Computed values

| Crystal | Space group | Functional | Remark | Enthalpy of formation [eV/atom] | observed |
|---|---|---|---|---|---|
| Y8InGa3O2 | Pm | SevenNet-l3i5 (machine-learned potential) | - | -1.1 | - |
| RhIn2 | P-62m | PET-OMAD-S (machine-learned potential) | - | -0.3 | - |
| TiNiCuAl | F-43m | DFT (LDA) | doubtful: it includes the strain energy of another functional's geometry | -0.5 | - |
| SrPd4In | F-43m | r²SCAN+D3(BJ)-ATM | - | -0.5 | - |
| CaRh2Ge2 | I4/mmm | DFT (PBEsol) | - | -0.8 | - |
| AlIn3Br12 | C2 | PBEsol+D3 | doubtful: it includes the strain energy of another functional's geometry | -1.2 | - |
| Ag2V3S6Se | P-62m | DFT (LDA) | doubtful: it includes the strain energy of another functional's geometry | -0.9 | - |
| Mg2PdGa3 | P6_3/mmc | DFT (r2SCAN) | - | -0.4 | - |
| Sc8SeS5 | Immm | MACE-MPA-0 (machine-learned potential) | - | -1.6 | - |
| CaYAuSn | F-43m | mBEEF | doubtful: it includes the strain energy of another functional's geometry | -0.8 | - |
| Zr3Ni4Si4 | Immm | DFT (r2SCAN) | - | -0.9 | - |
| CuV2F12 | P-1 | r²SCAN+D3(BJ)-ATM | doubtful: it includes the strain energy of another functional's geometry | -2.7 | - |
| TiW2Mn | F-43m | hybrid DFT (HSE06) | doubtful: it includes the strain energy of another functional's geometry | 0.4 | - |
| CaIn2Ir4Ge4 | I-42m | DFT (r2SCAN) | - | -0.5 | - |
| TaCoP | Pnma | SOGGA11 | - | -0.8 | - |
| MnFe3 | I4/mmm | PET-OMat-S (machine-learned potential) | - | 0.1 | - |
| Zn4InPbSi2As8 | Amm2 | DFT (r2SCAN) | - | -0.2 | - |
| MgNiSi | P4/nmm | DFT (PBEsol) | - | -0.4 | - |
| TiBi | P2_13 | MS2 | doubtful: it includes the strain energy of another functional's geometry | -0.2 | - |
| Ti3Pd3Ge2Si | P-62m | SevenNet-l3i5 (machine-learned potential) | - | -0.7 | - |
| Ti10B5CSi4 | Pm | hybrid DFT (HSE06) | doubtful: it includes the strain energy of another functional's geometry | -0.6 | - |
| UReB4 | Cmmm | DFT (r2SCAN) | - | -0.6 | - |
| Zr8Au4ZnHg3 | Immm | PET-OMAD-S (machine-learned potential) | - | -0.4 | - |
| W2MoSiC4 | P3m1 | DFT (PBEsol) | - | 0.4 | - |
| La4Sn2O | I4/mmm | hybrid DFT (HSE06) | doubtful: it includes the strain energy of another functional's geometry | -1.4 | - |
| Ag2In3 | P4/mbm | vdW-DF-cx | doubtful: it includes the strain energy of another functional's geometry | 0.1 | - |
| magnesium tetraboride | Pnma | WC | doubtful: it includes the strain energy of another functional's geometry | -0.1 | formation enthalpy -25.1 kcal/mol (298 K, high-temperature equilibrium) |
| Ba4IrCuZn2 | P-6m2 | vdW-DF-C09 | doubtful: it includes the strain energy of another functional's geometry | -0.1 | - |
| K2MnCl4Br2 | I4/mmm | hybrid DFT (HSE06) | - | -1.4 | - |
| Ca3Hf2SnN6 | C2/m | DFT (LDA) | doubtful: it includes the strain energy of another functional's geometry | -1.5 | - |
| Ga12TeSe5S4 | P2/m | DFT (r2SCAN) | doubtful: it includes the strain energy of another functional's geometry | -0.3 | - |
| Hf6Fe5Ni | Immm | hybrid DFT (HSE06) | doubtful: it includes the strain energy of another functional's geometry | 0.1 | - |